{"formula": "BN", "sg": "F-43m", "case": "(100) surface, 18.0 Å slab, relaxed in the 1×1 cell, cut between atomic planes 0.90 Å apart, with B outermost on one side and N on the other", "xc": "r2SCAN", "remark": "may depend on the slab's thickness", "electron work function (on the side cut with B outermost) [eV]": 6.5, "electron work function (on the side cut with N outermost) [eV]": 7.9}
{"formula": "Zr(11-20) surface", "sg": "P6₃/mmc", "case": "16.2 Å thick slab, relaxed (1×1) surface, cleaved between atomic layers 1.62 Å apart", "xc": "r2SCAN", "remark": "r2SCAN probably overstates the clean faces' magnetism", "electron work function [eV]": 3.0, "experimental value": "Zr (α, P63/mmc): work function = 4.05 eV"}
{"formula": "two-monolayer pseudomorphic Pd film on Cu(100)", "xc": "RPBE", "remark": "the added element's arrangement is assumed", "electron work function [eV]": 5.0}
{"formula": "Rh", "sg": "Fm-3m", "case": "cleavage through a sheet of Au on Rh sites in the (111) plane, 4.0 Au per nm² or 1 per 4 primitive cells of the plane, neutral cell, cut between atomic planes 2.19 Å apart, with Au on the relaxed surface after cleaving", "xc": "r2SCAN", "remark": "r2SCAN probably overstates the clean faces' magnetism", "electron work function (of the face with Au) [eV]": 5.2}